HSE predicts that the (010) surface of TaWN2 in Cmc21 (8.7 Å film) (remark: doubtful: it includes the strain energy of another functional's geometry) has a surface energy γ of 2.4 J/m2. vdW-DF-cx predicts that the (0 0 1) surface plane of scheelite YLF (slab thickness = 5.3 Å) (remark: doubtful: it includes the strain energy of another functional's geometry) has a surface energy γ of 0.8 J/m2.